PBE+D3(BJ) predicts that W₄S₅Te₃ (No. 6) has a hole mass (harmonic mean over directions) of 0.756 m_e.